With HSE06+D3, we obtain for a nanosheet of WSTe (#160) (4-layer stack) a computed smallest valence-to-conduction band gap at the same k-point of 2.021 eV.
With DFT (LDA), we obtain for Ba5SnS6 (C2/m) (remark: doubtful: it includes the strain energy of another functional's geometry) a formation energy from the elements of -2.06 eV per atom.
With DFT-r2SCAN, we obtain for a (10-10)-oriented film of InBiO2 (approximately 9 Å thick, indexed in the ordered unit cell, with Au on the outermost Bi sites) (remark: doubtful) a DOS within ~0.2 eV of E_F of 0.161 states/eV per atom.
Calculations on the (0001) surface of InSnBr3 (R-3) (14.2 Å film) with DFT-PBEsol yield a specific surface energy of 0.07 J/m².
With MS-PBEl, we obtain for Y substituting for Mg in MgVO2 (C2/m) (1 in 8) a computed energy gap between occupied and unoccupied states of 0.000 eV.
With mBEEF, we obtain for a (100) slab of SrO3 (#41) (film 11.7 angstroms in thickness) a valence band maximum below the vacuum level of 4.45 eV.
Calculations on the point defect V_Ir^{×} in Fe2IrCo2NiGa2 (#115) (supercell size: 32 atoms) with vdW-DF-C09 yield a DOS within ~0.4 eV of E_F of 0.733 states/eV per atom, a spin polarisation in the vicinity of the Fermi level of -35.96 %, a net spin magnetic moment per cell of 32.36 μB and a maximum site-projected spin moment of 2.688 μB.
Calculations on a (11-20) slab of CsTiO6I (#149) (film 10.4 angstroms in thickness) with SevenNet-l3i5 (machine-learned potential) yield a specific surface energy of 0.48 J/m².
Calculations on the point defect Al_Mg^{×} in MgRh2Al (#123) (supercell size: 32 atoms) with DFT-r2SCAN yield a DOS within ~0.4 eV of E_F of 0.267 states/eV per atom.
With DFT-r2SCAN, we obtain for a (001) slab of YAgS2 (#113) (film 4.1 angstroms in thickness) a specific surface energy of 0.43 J/m².
Calculations on Cs2PbGeSb2 (Cm) with revTPSS (remark: doubtful: it includes the strain energy of another functional's geometry) yield a formation energy from the elements of -0.26 eV per atom.
Calculations on a (010) slab of KNa2P (#59) (film 9.6 angstroms in thickness) with DFT-PBEsol yield a specific surface energy of 0.33 J/m².
Calculations on In4SnTe5 (#139) with DFT-PBEsol yield a bulk modulus of 48 GPa.
With DFT-PBEsol, we obtain for YZr3Al8 (P3m1) a DOS within ~0.4 eV of E_F of 0.424 states/eV per atom.
Calculations on La2NSeF (#12) with DFT-HSE06 yield a computed band gap of 3.02 eV.
Calculations on La4Zn3Ga (#166) with DFT-HSE06 yield a volume per atom of 27.0 Å^3/atom.